crystal, space group, case, method, remark, result
NbAu2, P6/mmm, "Na substituting for Nb, 1 in 9", r²SCAN, doubtful, substitution energy 0.45 eV
La4Sc4Ge4CN, #65, -, BEEF-vdW, -, density of states within about 0.4 eV of the Fermi level 0.549 states/eV per atom